DFT (r2SCAN) predicts that Cu2NiO2 (space group C2/c) has a mh* (12° from c) of 0.80 m_e, a hole effective mass at 12° from the a* axis of 2.6 m_e and a hole effective mass along [010] of 3.0 m_e.
r2SCAN+rVV10 gives Ac3Cs4NdS8 (space group R-3m) a hole eff. mass (ab plane) of 1.8 m_e and a hole effective mass along c of 2.4 m_e.
r2SCAN+rVV10 gives CuAl5Te8 (space group C2) a mh* (∥ a) of 0.36 m_e, a hole effective mass along [010] of 1.0 m_e and a hole effective mass along c of 5.1 m_e.
r2SCAN+U gives Na2Co2F7 (space group C2/m) a hole effective mass along [010] of 34 m_e.
DFT (r2SCAN) gives Ba2BiNbO6 (space group C2/m) a mh* (6° from c) of 0.38 m_e, a hole effective mass at 6° from the a* axis of 0.43 m_e and a hole effective mass along [010] of 0.49 m_e.
r2SCAN+rVV10 predicts that ClO4Rb4 (space group P2/m) has a hole effective mass along [010] of 5.3 m_e and a mh* (∥ a) of 18 m_e.
r2SCAN+rVV10 gives C3H8ClNO2 (space group P212121) a hole effective mass along c of 4.0 m_e, a mh* (∥ a) of 16 m_e and a hole effective mass along [010] of 18 m_e.
r2SCAN+rVV10 predicts that ErNa3Sb2Te6 (space group C2/m) has a hole effective mass at 4° from the a axis of 0.20 m_e, a hole effective mass along [010] of 0.60 m_e and an effective hole mass along a direction tilted 4° from the normal to the a–b plane of 1.1 m_e.
r2SCAN+rVV10 predicts that AlLiSeTe (space group Cc) has a mh* (3° from c) of 0.57 m_e, a hole effective mass along [010] of 1.8 m_e and a hole effective mass at 3° from the a* axis of 4.9 m_e.
r2SCAN+rVV10 predicts that C13H11N3O3 (space group Pc) has a hole mass along an axis tilted 24° from [101] of 6.8 m_e, a hole effective mass along [010] of 8.3 m_e and a hole mass along an axis tilted 19° from [10−1] of 25 m_e.
r2SCAN+rVV10 predicts that Cl5FK6 (space group C2/m) has a mh* (∥ a) of 4.2 m_e, a hole effective mass along [010] of 4.4 m_e and an effective mass of holes along c* of 6.6 m_e.
r2SCAN+rVV10 predicts that Br6RbThTl (space group P-31c) has a hole eff. mass (ab plane) of 0.94 m_e and a hole effective mass along c of 1.1 m_e.